Simulation summary

Formula & Space group & Case & Functional & Remark & Base-10 logarithm of the number of vacancies per host atom needed to bind half of the boron atoms at 100 °C & Base-10 logarithm of the number of vacancies per host atom needed to bind half of the boron atoms at 400 °C & Base-10 logarithm of the number of vacancies per host atom needed to bind half of the boron atoms at 800 °C \\
\hline
AlTiN2 & I41/amd & B bound to the Ti vacancy & PBEsol on rescaled r2SCAN geometries & not checked against measurements; the lone vacancy reconstructs, with one Al atom moved from its own site to a site of Ti & -55.3 & -30.7 & -19.3 \\